Calculated properties

CuIn₂Al₂F₁₅ in P-1 / HSE06 hybrid DFT / theoretical band gap E_g: 3.7 eV